Simulation summary

formula	space group	system	theory	remark	result
δ1-MoN	-	-	r2SCAN	-	magnetization M 0.0 Bohr magnetons per atom
ScNiGe	Pnma	(101) surface	RPBE	-	ΔE_C (RPBE) 2.28 eV
Sm6Ge3Se14	P3	(10-10) surface	r2SCAN+rVV10	4f levels left out	electron affinity χ from a semilocal functional 3.63 eV; semilocal IP 4.92 eV
tetragonal ScHf4N4	No. 87	-	r2SCAN	-	elongation of the equilibrium morphology 1; flatness of the Wulff construction 1.01; Wulff area ratio A_{hkl}/A_total for the dominant form 59 %; area-weighted mean surface energy from the Wulff construction 1.70 J m-2; formation energy ΔEf for a 5 nm crystallite -1.556 eV per atom; Wulff crystal sphericity 0.83